GeI4 crystal, molecular crystal, space group Pa-3, 8 formula units per primitive cell, hypothetical packing copied from the Si analogue by r2SCAN-D4//rev-vdW-DF2 (remark: the same calculation in rev-vdW-DF2 missed its lab check on differences between like compounds) => static sublimation energy (no vibrations) 67.7 kJ/mol, sublimation enthalpy at 298 K 62.8 kJ/mol, D4 dispersion part of the static sublimation energy 44.3 kJ/mol
oxygen-deficient wurtzite ZnO (4.17% of O sites vacant, no charge compensation), σ = 0, Zn48O46 cell, uniform +P → layered hexagonal → −P switching by r2SCAN+rVV10 (remark: not checked against measurements) => switching barrier 120.7 meV per formula unit, energy of the reversed state relative to the start, with the dopants left in place -0.1 meV per formula unit, spontaneous polarization (half the charge switched along c) 86.1 μC/cm²